Boltzmann equation in r²SCAN run on CsTlSn2Te6 in P1, temperature: 200 finished: average κL at 200 K (BTE, r2SCAN) = 0.34 W/(m K), minimum over directions of the lattice thermal conductivity κl at 200 K from r2SCAN Boltzmann transport = 0.32 W/(m K), max/min LTC anisotropy at 200 K (DFT-r2SCAN + BTE) = 1.08, average frequency-normalised phonon linewidth at 200 K (Boltzmann transport, r2SCAN) = 2.5 %, coherence fraction κC/(κP + κC) at 200 K from r2SCAN BTE calculations = 16 %